{"compound": "zinc-blende gallium antimonide", "space_group": "F-43m, No. 216", "system": "antimony vacancies, charge state +3", "method": "r2SCAN", "remark": "a lower structure may have been missed; this charge state may not be the stable one", "distance of the 4 nearest-neighbour Ga atoms from the vacant lattice site [Å]": 3.20}